With r²SCAN, we obtain for Ca2Cu4InSn3 in P-4m2 an average Bader volume per Ca atom of 14.9 Å3, an average Bader volume per Cu atom of 18.4 Å3, an average Bader volume per In atom of 23.6 Å3 and an average Bader volume per Sn atom of 27.0 Å3.
Calculations on Sc$_4$Bi$_2$O (scandium bismuth oxide) in #139 with r²SCAN yield an average Bader volume per Sc atom of 13.1 Å3, an average Bader volume per Bi atom of 41.0 Å3 and an average Bader volume per O atom of 13.4 Å3.
With r²SCAN+rVV10, we obtain for SbAs2P in R3m an average Bader volume per Sb atom of 24.4 Å3, an average Bader volume per As atom of 21.9 Å3 and an average Bader volume per P atom of 21.9 Å3.
Calculations on Hf$_2$ZrSn intermetallic in #63 with r²SCAN yield an average Bader volume per Hf atom of 19.9 Å3, an average Bader volume per Zr atom of 18.7 Å3 and an average Bader volume per Sn atom of 32.8 Å3.
Calculations on Na5Y4Si4O16F in I-4 with r²SCAN yield an average Bader volume per Na atom of 8.5 Å3, an average Bader volume per Y atom of 11.9 Å3, an average Bader volume per Si atom of 2.7 Å3, an average Bader volume per O atom of 15.5 Å3 and an average Bader volume per F atom of 11.9 Å3.
With r²SCAN, we obtain for La$_4$O$_7$Se$_3$Si$_2$ in #141 an average Bader volume per La atom of 19.3 Å3, an average Bader volume per Si atom of 2.9 Å3, an average Bader volume per O atom of 14.5 Å3 and an average Bader volume per Se atom of 31.8 Å3.
With r²SCAN, we obtain for Fe$_2$Ni$_3$Rh$_4$ intermetallic in #12 an average Bader volume per Fe atom of 10.4 Å3, an average Bader volume per Ni atom of 11.0 Å3 and an average Bader volume per Rh atom of 14.9 Å3.
Calculations on BaCuSn$_2$ intermetallic in #63 with r²SCAN yield an average Bader volume per Ba atom of 27.7 Å3, an average Bader volume per Cu atom of 18.8 Å3 and an average Bader volume per Sn atom of 31.6 Å3.
With r²SCAN, we obtain for La2Ir4ZnGe3 in P-4m2 an average Bader volume per La atom of 20.1 Å3, an average Bader volume per Ir atom of 22.3 Å3, an average Bader volume per Zn atom of 12.6 Å3 and an average Bader volume per Ge atom of 14.8 Å3.
With r²SCAN+U, we obtain for O$_7$Si$_2$TiY in #5 an average Bader volume per Y atom of 12.7 Å3, an average Bader volume per Ti atom of 8.7 Å3, an average Bader volume per Si atom of 2.8 Å3 and an average Bader volume per O atom of 14.8 Å3.
With r²SCAN, we obtain for BaCo2In9 in P6/mmm an average Bader volume per Ba atom of 30.8 Å3, an average Bader volume per Co atom of 15.4 Å3 and an average Bader volume per In atom of 24.5 Å3.
With r²SCAN+rVV10, we obtain for Pr2Ni2I in Cmcm an average Bader volume per Pr atom of 23.2 Å3, an average Bader volume per Ni atom of 18.7 Å3 and an average Bader volume per I atom of 40.7 Å3.
With r²SCAN, we obtain for CePtCd intermetallic in #189 an average Bader volume per Ce atom of 21.2 Å3, an average Bader volume per Pt atom of 27.1 Å3 and an average Bader volume per Cd atom of 21.0 Å3.
Calculations on Y$_{12}$Cu$_6$Al intermetallic in #204 with r²SCAN yield an average Bader volume per Y atom of 20.9 Å3, an average Bader volume per Cu atom of 27.9 Å3 and an average Bader volume per Al atom of 47.1 Å3.
With r²SCAN+rVV10, we obtain for C$_{16}$H$_{12}$ in #14 an average Bader volume per C atom of 11.1 Å3 and an average Bader volume per H atom of 6.9 Å3.
With r²SCAN, we obtain for Ag2ZnAlS4 in I-4 an average Bader volume per Ag atom of 21.0 Å3, an average Bader volume per Zn atom of 13.1 Å3, an average Bader volume per Al atom of 5.3 Å3 and an average Bader volume per S atom of 27.3 Å3.